Simulation summary

According to r2SCAN on HSE06 geometries, a vacancy–H defect pair (V<sub>Al</sub>–H<sub>i</sub>) in theta-Al<sub>2</sub>O<sub>3</sub> (charge 0, spin 1, on the Al site with 4 O at a mean 1.77 Å, about C1 symmetry, nucleus: Al with 6 O at 1.85 to 2.02 Å, 1.9 Å from the atom with the most spin, mean of 2 alike) (remark: the isotropic part lacks core polarization) has an isotropic ²⁷Al hyperfine coupling a of -12.2 MHz and an axial ²⁷Al hyperfine coupling b (A∥ = a + 2b) of 0.52 MHz.
According to PBEsol on HSE06 geometries, a Mg–Ti defect pair (Mg<sub>Al</sub>–Ti<sub>Al</sub>) in aluminum nitride AlN (charge +1, spin 1/2, about Cs symmetry, nucleus: Al with 4 N at 1.87 to 1.91 Å, 1.91 Å from the atom with the most spin) (remark: the isotropic part lacks core polarization) has an isotropic ²⁷Al hyperfine coupling a of -15.6 MHz and an axial ²⁷Al hyperfine coupling b (A∥ = a + 2b) of 0.71 MHz.